- PbIn₂I₅Cl (P1): DFT-LDA (remark: doubtful: it includes the strain energy of another functional's geometry) energy of mixing from In2PbI6 and In2PbCl6 in the R3 structure 13.23 meV/atom